crystal & system & functional & remark & initial-state O 1s core-level binding energy shift relative to the O average in the defect-free film [eV] & initial-state O 1s core-level shift (CLS) from the same atom's binding energy in the pristine structure [eV] \\
\hline
InGaZnO₄ in a low-density amorphous state at 5.53 g/cm³ & O atom (bonded to 1 Ga and 2 Zn; 3.03 Å from the defect) at an O vacancy holding one H (charge -1; as H on metal; the missing O was bonded to 1 In and 2 Zn; nearest metals Zn at 1.2 Å, In at 1.9 Å, Zn at 2.1 Å, Ga at 3.1 Å and Zn at 3.7 Å) & DFT-r2SCAN & not checked against measurements; a learned potential made the glass; metals trap two of the electrons, and in HSE06 such forms are almost never as stable as charge +1; includes a lasting rearrangement of the glass; without the cell's charged background, about 0.2 eV higher per unit of positive charge; with the core hole its sign may differ & -0.19 & 0.33 \\
amorphous indium gallium zinc oxide with an atomic ratio of In:Ga:Zn = 3:1:2 & O atom (neighbours Zn at 1.95 Å (which has 4 O), In at 2.04 Å (5 O), In at 2.08 Å (5 O); 3.53 Å from the defect) at an O vacancy holding one H (charge -1; as H on metal; the missing O was bonded to 1 In, 1 Ga and 2 Zn; nearest metals Zn at 1.9 Å, Ga at 1.9 Å, Zn at 2.4 Å, In at 3.2 Å and Ga at 3.4 Å) & DFT-r2SCAN & not checked against measurements; a learned potential made the glass; it may ionize in a larger cell; metals trap two of the electrons, and in HSE06 such forms are almost never as stable as charge +1; without the cell's charged background, about 0.2 eV higher per unit of positive charge; with the core hole its sign may differ & -0.54 & -0.75 \\
amorphous In-Ga-Zn oxide (In:Ga:Zn = 1:1:2) & O atom (bonded to 1 In, 1 Ga and 1 Zn; 2.87 Å from the defect) at an O vacancy (charge 0; the missing O was bonded to 2 Ga and 1 Zn; nearest metals Ga at 1.6 Å, Ga at 1.6 Å, Zn at 2.4 Å, Zn at 3.2 Å and Zn at 3.6 Å) & DFT-r2SCAN & not checked against measurements; a learned potential made the glass; with the core hole its sign may differ & -0.14 & 0.01 \\
amorphous In-Ga-Zn oxide (In:Ga:Zn = 4:2:3) & O atom (bonded to 3 In and 1 Ga; 2.78 Å from the defect) at an O vacancy holding two H (charge +2; as one H on metal and a hydroxyl; the missing O was bonded to 3 In and 1 Zn; nearest metals In at 2.0 Å, Zn at 2.1 Å, In at 2.3 Å, In at 2.7 Å and Ga at 3.1 Å) & DFT-r2SCAN & not checked against measurements; a learned potential made the glass; without the cell's charged background, about 0.2 eV higher per unit of positive charge; with the core hole its sign may differ & 0.19 & 0.07 \\
amorphous indium gallium zinc oxide with an atomic ratio of In:Ga:Zn = 1:1:4 & O atom (bonded to 2 In and 2 Zn; to 3 In and 1 Zn without the defect; 3.48 Å from the defect) at an O vacancy (charge 0; the missing O was bonded to 1 In, 1 Ga and 1 Zn; nearest metals In at 1.1 Å, Zn at 1.8 Å, Ga at 2.9 Å, Zn at 3.1 Å and Zn at 3.3 Å) & DFT-r2SCAN & not checked against measurements; a learned potential made the glass; with the core hole its sign may differ & 0.18 & -0.16 \\
amorphous Ga₂O₃ (a-Ga₂O₃) & O atom (bonded to 3 Ga; 3.95 Å from the defect) (the higher in shift of 2 such) at an O vacancy holding one H (charge +1; as H on metal; the missing O was bonded to 4 Ga; nearest metals Ga at 1.8 Å, Ga at 2.1 Å, Ga at 2.2 Å, Ga at 2.3 Å and Ga at 3.4 Å) & DFT-r2SCAN & not checked against measurements; a learned potential made the glass; without the cell's charged background, about 0.2 eV higher per unit of positive charge; with the core hole its sign may differ & 0.60 & 0.33 \\
amorphous indium gallium zinc oxide with an atomic ratio of In:Ga:Zn = 4:1:1 & O atom (bonded to 3 In and 1 Ga; 3.28 Å from the defect) at interstitial H (charge +1; as a hydroxyl; nearest metals In at 2.4 Å, In at 2.8 Å, In at 2.8 Å, In at 2.9 Å and Ga at 3.0 Å) & DFT-r2SCAN & not checked against measurements; a learned potential made the glass; without the cell's charged background, about 0.2 eV higher per unit of positive charge; with the core hole its sign may differ & 0.61 & 0.01 \\
amorphous indium gallium zinc oxide with an atomic ratio of In:Ga:Zn = 1:2:1 & O atom (bonded to 1 In and 2 Ga; 2.83 Å from the defect) at interstitial H (charge -1; as a hydroxyl; nearest metals Ga at 2.4 Å, In at 2.5 Å, Ga at 2.8 Å, Ga at 2.9 Å and In at 3.0 Å) & DFT-r2SCAN & not checked against measurements; a learned potential made the glass; it may ionize in a larger cell; metals trap two of the electrons, and in HSE06 such forms are almost never as stable as charge +1; includes a lasting rearrangement of the glass; without the cell's charged background, about 0.2 eV higher per unit of positive charge; with the core hole its sign may differ & -0.26 & -0.17 \\
amorphous indium gallium zinc oxide with an atomic ratio of In:Ga:Zn = 5:1:3 & O atom (bonded to 1 In, 1 Ga and 2 Zn; to 1 Ga and 2 Zn without the defect; 2.46 Å from the defect) at interstitial H (charge -1; as a hydroxyl; nearest metals Zn at 2.4 Å, Zn at 2.4 Å, In at 2.7 Å, In at 2.7 Å and Ga at 2.7 Å) & DFT-r2SCAN & not checked against measurements; a learned potential made the glass; it may ionize in a larger cell; metals trap two of the electrons, and in HSE06 such forms are almost never as stable as charge +1; without the cell's charged background, about 0.2 eV higher per unit of positive charge; with the core hole its sign may differ & 0.62 & 0.19 \\
amorphous In-Ga-Zn oxide (In:Ga:Zn = 2:1:1) & O atom (bonded to 2 In and 1 Ga; to 2 In, 1 Ga and 1 Zn without the defect; 2.84 Å from the defect) at an O vacancy holding one H (charge +1; as H on metal; the missing O was bonded to 2 In, 1 Ga and 1 Zn; nearest metals In at 2.1 Å, Zn at 2.2 Å, In at 2.2 Å, Ga at 2.5 Å and Zn at 3.0 Å) & DFT-r2SCAN & not checked against measurements; a learned potential made the glass; without the cell's charged background, about 0.2 eV higher per unit of positive charge; with the core hole its sign may differ & 0.11 & -0.03 \\
amorphous indium gallium zinc oxide with an atomic ratio of In:Ga:Zn = 1:3:2 & O atom (bonded to 2 Ga and 1 Zn; 3.03 Å from the defect) at an O vacancy (charge 0; the missing O was bonded to 1 In, 1 Ga and 2 Zn; nearest metals Ga at 1.4 Å, Zn at 1.4 Å, In at 2.5 Å, Zn at 2.7 Å and Zn at 3.4 Å) & DFT-r2SCAN & not checked against measurements; a learned potential made the glass; with the core hole its sign may differ & 0.24 & -0.33 \\